AlHg2LiSe4 (I-4), Hg_Li[0] center, periodic cell with 40 atoms by DFT (LDA) -> theoretical max. energy gap near EF 0.664 eV, theoretical HOMO-LUMO energy gap ΔEHL 0.000 eV
AlPd5Zn4 (P4/mmm) by DFT-r2SCAN -> density of states N(E) averaged over approximately EF ± 0.2 eV 0.374 states/eV per atom
Ag2BiO3 (Pnn2), Hg substituting for Ag (3-fold site), 1 in 8 by DFT-r2SCAN (remark: doubtful: a missing or small moment may come from starting with too little spin, or none) -> substitutional energy 0.3 eV
Al23Mn12Tl (Amm2) by PBEsol+DMFT (remark: not the ground state) -> largest long-lived d-shell local moment in the paramagnetic state 2.153 μB, largest instantaneous d-shell moment m_inst 2.714 μB
O2Zr3 (R-3c) by r²SCAN-L -> density of states N(E) averaged over approximately EF ± 0.2 eV 0.216 states/eV per atom
LaAuSb (P63/mmc), Sn substituting for Sb, 1 in 12 by BEEF-vdW -> theoretical HOMO-LUMO energy gap ΔEHL 0.000 eV
Cu2MnSiS4 (I-42m) by DFT-PBEsol -> magnetic moment 0.6 Bohr magnetons per atom
S3SbSc (P21/m), two-dimensional (2D) nanosheet, 1-layer slab by r²SCAN+D3(BJ) -> valence band maximum below the vacuum level 5.8 eV
GeS5Sc5 (C2/m), N_S center (site 2 of 3), sublattice concentration 1/20 by BEEF-vdW -> density of states N(E) averaged over approximately EF ± 0.4 eV 0.212 states/eV per atom
Mg2SiO4 (Cmc21), Y substituting for Mg (4-fold site), 1 in 12 by DFT-r2SCAN -> substitutional energy 2.1 eV
Ag3Pt13 (Amm2), In_Ag center (next to 1 Ag and 11 Pt), sublattice concentration 1/6 by DFT-HSE06 -> density of states N(E) averaged over approximately EF ± 0.4 eV 0.807 states/eV per atom
AlCaPt2Sc (I-4m2), (100) surface, thickness t = 8.3 Å by DFT-PBEsol -> theoretical VBM–CBM gap 0.0 eV
Ir3Mg2Ta2 (R-3m), V_Ir[0] center (11-fold site), periodic cell with 28 atoms by DFT-HSE06 -> density of states N(E) averaged over approximately EF ± 0.4 eV 0.277 states/eV per atom
NaP (P212121), (001) surface, thickness t = 5.0 Å by DFT-HSE06 -> theoretical direct band gap 1.788 eV
CdSSe4TeZn5 (P3) by DFT-PBEsol -> average volume per atom 24 Å^3/atom
CdI2-type CaI2 (P-3m1) by GW (G0W0 from PBEsol) -> theoretical VBM–CBM gap 5.9 eV [measured: band gap 6.0 eV]
CuGa2Pd3 (P4/mmm), (110) surface, thickness t = 6.6 Å by DFT-PBEsol -> work function φ 4.9 eV
Mo2N3 (Cm) by DFT-r2SCAN -> unit-cell parameter a 4.990 Å, b 8.587 Å, unit cell dimension c 5.315 Å, theoretical density 7.193 g/cm^3, average nearest-neighbor distance ⟨dNN⟩ 2.036 Å, β (conventional cell) 108.4 °
FeIr2Ti3 (P4/mmm), (101) surface, thickness t = 5.6 Å by r²SCAN+rVV10 -> surface energy per unit area 2.9 J/m^2
PdIn (Pm-3m), As substituting for In, 1 in 16 by BEEF-vdW (remark: doubtful: it includes the strain energy of another functional's geometry) -> substitutional energy 0.5 eV
CuMg3RhY3Zn (P3), V_Y[0] center, periodic cell with 27 atoms by MGGAC -> density of states N(E) averaged over approximately EF ± 0.4 eV 0.689 states/eV per atom
CrN4Ti2Zr (I4/mmm), V_Zr[0] center, periodic cell with 32 atoms by DFT-r2SCAN -> density of states N(E) averaged over approximately EF ± 0.4 eV 0.347 states/eV per atom, spin polarization near EF 6.65 %, largest atomic spin magnetic moment 2.855 μB
In4P2AsSb (P-4m2), neutral As-on-P antisite, 32-atom cell, from the pure elements by DFT-PBEsol -> E_f 0.0 eV
AlMoNi2 (P4/mmm), (110) surface, thickness t = 5.7 Å by r²SCAN+rVV10 -> density of states N(E) averaged over approximately EF ± 0.2 eV 0.766 states/eV per atom
Al2WZn (I-4m2), Zr_W center, sublattice concentration 1/9 by DFT-HSE06 -> substitutional energy -0.3 eV
AuCu2Y4Zn (R-3m) by PET-OMAD-S (machine-learned potential) -> bulk elastic modulus 75 GPa
Co5IrSc6 (Cmmm), (010) surface, thickness t = 19.7 Å by DFT-r2SCAN -> density of states N(E) averaged over approximately EF ± 0.2 eV 0.474 states/eV per atom, largest atomic spin magnetic moment 1.478 μB
AgF6KZr (P312) by DFT-HSE06 -> theoretical max. energy gap near EF 5.464 eV, theoretical HOMO-LUMO energy gap ΔEHL 5.464 eV
CoNiAs (P-62m) by DFT-HSE06 -> density of states N(E) averaged over approximately EF ± 0.4 eV 0.391 states/eV per atom
MgAl2B6 (P6/mmm), (10-10) surface, 9.1 Å film by DFT-HSE06 -> theoretical VBM–CBM gap 0.0 eV
GaMnPd14 (P4/mmm), Mn_Pd[0] center (site 3 of 5), 32-atom cell, chemical potentials of the pure elements by DFT-PBEsol -> E_f -0.5 eV
AlGa5InSb7 (Cm), V_Ga[0] center (site 3 of 5), 28-atom cell, chemical potentials of the pure elements by MACE-MPA-0 (machine-learned potential) -> E_f 1.3 eV